Calculated properties

Task: estimate the HSE06 on r2SCAN+rVV10 geometries result for a free-standing (110) film of 6 cation layers cut from tetragonal (P42/nmc) HfO2 (indexed on a 3.6 × 3.6 × 5.2 Å cell, 2×1 cell, bare, held to its symmetry) (remark: not checked against measurements; keeps its phase only while its symmetry is held; the k-mesh can miss a band edge).
Answer: energy from the valence band maximum to the vacuum level (average of both surfaces) 8.23 eV, electron affinity averaged over both surfaces 3.17 eV and calculated band gap Eg (counting any surface states) 5.06 eV

Task: estimate the ωB97M-V//ωB97X-D3(BJ) result for gaseous WMe3 (name: trimethyltungsten) (remark: not checked against measurements; spin-contaminated).
Answer: EA (vertical) 0.19 eV, electron affinity E(optimized neutral) − E(optimized anion) 0.24 eV and anion VDE 0.23 eV

Task: estimate the transition-state theory on rev-vdW-DF2//r2SCAN+rVV10 result for Mo(CO)6 adsorbed on a full inhibitor layer of acetylacetone (enol) (bound by Hacac → C5H7O2* + ½ H2; 2.7 per nm²), less one molecule per cell, on clean tungsten (110) surface (surface cell area 1.48 nm², p = 10 Pa) (remark: not checked against measurements; the adsorbed molecule has taken so much charge that it has all but reacted; with estimated vibrations).
Answer: lg θeq for molecular adsorption at 250 °C, with no reactions considered 0.0

Q: What does BEEF-vdW on rev-vdW-DF2 geometries give for an ordered monolayer of the alcohol C12H26O (R-OH → RO* + H*, R = dodecyl, H* on a surface anion) on unmodified WO3(001) in the monoclinic phase (molecules packed at 1.84 per nm², 1 to a cell) (remark: not checked against measurements; protons moved, so the layer isn't quite the equation's product)?
A: The SAM formation energy per molecule vs the unfunctionalized surface and gas-phase precursor (negative if exothermic) is -1.49 eV.

Q: What does PBE0-D3(BJ)/SMD//B3LYP-D4 give for Sn-O bond breaking by HF(aq) in SnO2 modeled as a Sn(OH)2F-OSn(OH)3 cluster (pathway with the entering group first bound to the metal, at 1 M etchant with 3 more explicit waters) (remark: this method missed its lab check; the change with temperature is unreliable; rough, as its top isn't a saddle; the metal has fewer neighbors than in many solids, so may react far more easily than its film; the metal may hold too few waters; ωB97M-V's barriers on metals are below measured ones; forms with a further bridge, which can be much lower, were left out)?
A: The log10 of the per-bond transition state theory rate in s⁻¹ at 80 °C in 1 M etchant is 5.0.

Q: What does r2SCAN+rVV10 give for tetragonal (P42/nmc) ZrO2:Y with Y at a cation-site fraction of 6.25% and compensating V_O at an O-site fraction of 1.56% (+3% biaxial strain relative to the polar phase's (111) plane, lowest-energy orientation for this phase, one Zr30Y2O63 SQS cell) (remark: not checked against measurements; the tetragonal cell is distorted, and is tetragonal only on average)?
A: The min(apc, bpc, cpc) is 5.149 Å, the length of the middle pseudocubic axis is 5.156 Å and the longest edge of the pseudocubic cell is 5.271 Å.

Q: What does r2SCAN-D4//ωB97X-D3(BJ) give for the gas-phase dissociative electron attachment e⁻ + SiH3(SMe) → SiH2(SMe)⁻ + H (remark: not checked against measurements)?
A: The thermochemical threshold Eth(0 K) is 2.07 eV.

Task: estimate the r2SCAN+rVV10 result for pyrrole adsorbed on β-Si3N4(0001) with 6.0 NH2 and 6.0 NH per nm² (molecularly adsorbed at 0.67 per nm²).
Answer: net QTAIM charge of the adsorbate -0.02 e and vacuum-level change caused by the adsorbate 0.42 eV

Task: estimate the r2SCAN+rVV10 result for Si-alloyed polar Pca2₁ Hf0.5Zr0.5O2 with Si on 9.38% of cation sites (unstressed, one Zr15Hf14Si3O64 special quasi-random structure, single-domain, long axis labelled 1, positive 3 along the polarization relative to the fluorite parent phase).
Answer: clamped-ion elastic stiffness C33 458 GPa

Task: estimate the DFT-HSE06 result for a substitutional Mo impurity at the Sr site (MoSr) in cubic perovskite O3SrTi (remark: a charge may not be stable).
Answer: PL FWHM (300 K, hole capture, initial charge +3) 0.66 eV

Q: What does RPBE//rev-vdW-DF2 give for an adlayer of atomic I on N/Ti-terminated TiN(100) (1.07 nm² cell) (remark: not checked against measurements)?
A: The integral formation energy per adsorbate at 0.9 nm⁻², referred to gaseous I2 is -1.56 eV, the integral formation energy per adsorbate at 1.9 nm⁻², referred to gaseous I2 is -1.43 eV, the integral formation energy per adsorbate at 2.8 nm⁻², referred to gaseous I2 is -1.33 eV, the integral formation energy per adsorbate at 3.7 nm⁻², referred to gaseous I2 is -1.21 eV, the integral formation energy per adsorbate at 4.7 nm⁻², referred to gaseous I2 is -1.08 eV and the integral formation energy per adsorbate at 5.6 nm⁻², referred to gaseous I2 is -0.99 eV.

Q: What does r2SCAN-D4//ωB97X-D3(BJ) give for the gas-phase dissociative electron attachment e⁻ + IMe → C4H5N2⁻ (SMILES C[N+]1=[C-][N]C=C1) + CH3 (parent molecule: 1,3-dimethylimidazol-2-ylidene) (remark: not checked against measurements)?
A: The thermochemical threshold Eth(0 K) is 1.29 eV.